rev-vdW-DF2 run on Hf substituting for one Al atom in the first layer of the Al(111) surface finished: height of Hf relative to the top atomic plane of the clean surface = -0.04 Å, Hf displacement from the ideal lattice site = 0.04 Å, distance between Hf and the closest Al atom = 2.85 Å, q_Bader(Hf) = 0.62 e, largest atomic displacement in the host lattice = 0.05 Å
rev-vdW-DF2 run on Hf in place of one Ir atom 0.7 Å below the stepped Ir(211) surface finished: height of Hf relative to the top atomic plane of the clean surface = -0.47 Å, Hf displacement from the ideal lattice site = 0.25 Å, distance between Hf and the closest Ir atom = 2.67 Å, q_Bader(Hf) = 1.65 e, largest atomic displacement in the host lattice = 0.07 Å
rev-vdW-DF2 run on one hafnium atom incorporated on the cobalt sublattice of CoSi2 at 3.8 Å below the silicon-terminated (111) face, optimized geometry has Hf off its nominal site (remark: a host atom moved far off its site) finished: height of Hf relative to the top atomic plane of the clean surface = -2.94 Å, Hf displacement from the ideal lattice site = 0.84 Å, distance between Hf and the closest Si atom = 2.54 Å, q_Bader(Hf) = 1.24 e, largest atomic displacement in the host lattice = 1.20 Å
rev-vdW-DF2 run on Hf_Al point defect in the uppermost plane of the Al-terminated (110) facet of γ-TiAl, Miller indices refer to the four-atom cell finished: height of Hf relative to the top atomic plane of the clean surface = 0.23 Å, Hf displacement from the ideal lattice site = 0.23 Å, distance between Hf and the closest Al atom = 2.87 Å, distance between Hf and the closest Ti atom = 2.87 Å, q_Bader(Hf) = 0.14 e, largest atomic displacement in the host lattice = 0.08 Å
rev-vdW-DF2 run on Hf_Ta in Ta(110) (site depth 2.2 Å) finished: height of Hf relative to the top atomic plane of the clean surface = -2.22 Å, Hf displacement from the ideal lattice site = 0.03 Å, distance between Hf and the closest Ta atom = 2.86 Å, q_Bader(Hf) = 0.84 e, largest atomic displacement in the host lattice = 0.10 Å
rev-vdW-DF2 run on one Hf atom replacing one Si atom 4.4 Å under the Si-terminated (112) face of MoSi2 in its tetragonal form finished: height of Hf relative to the top atomic plane of the clean surface = -4.00 Å, Hf displacement from the ideal lattice site = 0.36 Å, distance between Hf and the closest Mo atom = 2.61 Å, distance between Hf and the closest Si atom = 2.68 Å, q_Bader(Hf) = 1.22 e, largest atomic displacement in the host lattice = 0.43 Å
rev-vdW-DF2 run on NiSi(111) slab with one Hf atom substituted at the Ni site 4.0 Å below its Ni/Si-terminated surface, shortest axis b, longest axis c (remark: metastable, as a structure with a displaced host atom lies lower) finished: height of Hf relative to the top atomic plane of the clean surface = -3.69 Å, Hf displacement from the ideal lattice site = 0.42 Å, distance between Hf and the closest Si atom = 2.53 Å, distance between Hf and the closest Ni atom = 2.64 Å, q_Bader(Hf) = 1.22 e, largest atomic displacement in the host lattice = 0.47 Å
rev-vdW-DF2 run on Hf substituting for one Pt atom in the first layer of the Pt(111) surface finished: height of Hf relative to the top atomic plane of the clean surface = 0.01 Å, Hf displacement from the ideal lattice site = 0.01 Å, distance between Hf and the closest Pt atom = 2.76 Å, q_Bader(Hf) = 1.77 e, largest atomic displacement in the host lattice = 0.07 Å
rev-vdW-DF2 run on Hf in place of one Ru atom in the top plane of the stepped Ru(10-15) surface finished: height of Hf relative to the top atomic plane of the clean surface = 0.19 Å, Hf displacement from the ideal lattice site = 0.24 Å, distance between Hf and the closest Ru atom = 2.68 Å, q_Bader(Hf) = 1.25 e, largest atomic displacement in the host lattice = 0.07 Å
rev-vdW-DF2 run on one Hf atom filling a single Si vacancy in the top atomic layer of the Si-terminated (110) facet of Mo3Si finished: height of Hf relative to the top atomic plane of the clean surface = 0.38 Å, Hf displacement from the ideal lattice site = 0.39 Å, distance between Hf and the closest Mo atom = 2.76 Å, q_Bader(Hf) = 0.74 e, largest atomic displacement in the host lattice = 0.09 Å
rev-vdW-DF2 run on one hafnium atom incorporated in delta-phase Ni2Si at the silicon lattice site 3.1 Å below the (100) surface terminated by nickel, shortest axis b, longest axis c (remark: metastable, as a structure with a displaced host atom lies lower) finished: height of Hf relative to the top atomic plane of the clean surface = -2.89 Å, Hf displacement from the ideal lattice site = 0.18 Å, distance between Hf and the closest Ni atom = 2.42 Å, q_Bader(Hf) = 1.35 e, largest atomic displacement in the host lattice = 0.34 Å
rev-vdW-DF2 run on Hf in place of one Al atom 5.3 Å below the Al-terminated Al3Ta(110) surface finished: height of Hf relative to the top atomic plane of the clean surface = -5.27 Å, Hf displacement from the ideal lattice site = 0.07 Å, distance between Hf and the closest Al atom = 2.78 Å, distance between Hf and the closest Ta atom = 2.87 Å, q_Bader(Hf) = 0.79 e, largest atomic displacement in the host lattice = 0.15 Å
rev-vdW-DF2 run on Hf in place of one Si atom 1.4 Å below the Si-terminated NiSi2(111) surface finished: height of Hf relative to the top atomic plane of the clean surface = -1.34 Å, Hf displacement from the ideal lattice site = 0.10 Å, distance between Hf and the closest Ni atom = 2.42 Å, distance between Hf and the closest Si atom = 2.69 Å, q_Bader(Hf) = 1.38 e, largest atomic displacement in the host lattice = 0.20 Å
rev-vdW-DF2 run on one Hf atom filling a single Al vacancy in the top atomic layer of the Al-terminated (100) facet of RuAl finished: height of Hf relative to the top atomic plane of the clean surface = 0.23 Å, Hf displacement from the ideal lattice site = 0.23 Å, distance between Hf and the closest Ru atom = 2.56 Å, distance between Hf and the closest Al atom = 3.02 Å, q_Bader(Hf) = 1.17 e, largest atomic displacement in the host lattice = 0.07 Å
rev-vdW-DF2 run on Hf substituting for one Rh atom in the first layer of the Rh(111) surface finished: height of Hf relative to the top atomic plane of the clean surface = 0.17 Å, Hf displacement from the ideal lattice site = 0.17 Å, distance between Hf and the closest Rh atom = 2.71 Å, q_Bader(Hf) = 1.52 e, largest atomic displacement in the host lattice = 0.03 Å
rev-vdW-DF2 run on single Hf-for-Ni substitution 2.1 Å under the mixed Al–Ni termination of NiAl(110) finished: height of Hf relative to the top atomic plane of the clean surface = -1.71 Å, Hf displacement from the ideal lattice site = 0.44 Å, distance between Hf and the closest Ni atom = 2.52 Å, distance between Hf and the closest Al atom = 2.69 Å, q_Bader(Hf) = 0.86 e, largest atomic displacement in the host lattice = 0.59 Å
rev-vdW-DF2 run on one Hf atom filling a single Al vacancy in the top atomic layer of the Al-terminated (110) facet of Al3Ti finished: height of Hf relative to the top atomic plane of the clean surface = 0.20 Å, Hf displacement from the ideal lattice site = 0.20 Å, distance between Hf and the closest Al atom = 2.80 Å, distance between Hf and the closest Ti atom = 2.91 Å, q_Bader(Hf) = 0.34 e, largest atomic displacement in the host lattice = 0.11 Å
rev-vdW-DF2 run on IrAl(110) slab with one Hf atom substituted at the Al site 4.4 Å below its Al/Ir-terminated surface finished: height of Hf relative to the top atomic plane of the clean surface = -4.32 Å, Hf displacement from the ideal lattice site = 0.07 Å, distance between Hf and the closest Ir atom = 2.63 Å, distance between Hf and the closest Al atom = 2.99 Å, q_Bader(Hf) = 1.62 e, largest atomic displacement in the host lattice = 0.15 Å
rev-vdW-DF2 run on Hf in place of one W atom 5.1 Å below the Si-terminated tetragonal WSi2(112) surface finished: height of Hf relative to the top atomic plane of the clean surface = -5.07 Å, Hf displacement from the ideal lattice site = 0.04 Å, distance between Hf and the closest Si atom = 2.66 Å, distance between Hf and the closest W atom = 3.20 Å, q_Bader(Hf) = 1.17 e, largest atomic displacement in the host lattice = 0.14 Å
rev-vdW-DF2 run on Hf in place of one Al atom in the top plane of the Al/Sc-terminated Al3Sc(111) surface finished: height of Hf relative to the top atomic plane of the clean surface = 0.06 Å, Hf displacement from the ideal lattice site = 0.06 Å, distance between Hf and the closest Sc atom = 2.93 Å, distance between Hf and the closest Al atom = 2.94 Å, q_Bader(Hf) = 0.31 e, largest atomic displacement in the host lattice = 0.06 Å
rev-vdW-DF2 run on CoSi(100) slab with one Hf atom substituted at the Co site 0.1 Å below its Co/Si-terminated surface finished: height of Hf relative to the top atomic plane of the clean surface = 0.60 Å, Hf displacement from the ideal lattice site = 0.67 Å, distance between Hf and the closest Si atom = 2.58 Å, distance between Hf and the closest Co atom = 2.81 Å, q_Bader(Hf) = 1.20 e, largest atomic displacement in the host lattice = 0.26 Å